| compound | theory | volume [A^3/atom] |
|---|---|---|
| goslarite (ZnSO4·7H2O) | revPBE | 10 |